{"compound": "layered perovskite distrontium ruthenate", "system": "point defect Sc_Sr, 1-in-10 replacement", "method": "r2SCAN meta-GGA", "lattice parameter a [Å]": 3.861, "length of lattice vector c [Å]": 12.66, "⟨dNN⟩ (dopant site, 9-fold coordination) [Å]": 2.592, "relative variation of the volume per atom [%]": -0.546}
{"compound": "rutile ruthenium dioxide", "system": "(110) surface, t_film = 6.3 Å", "method": "HSEsol", "electronic density of states near the Fermi level (within about 0.2 eV) [states/eV per atom]": 0.492}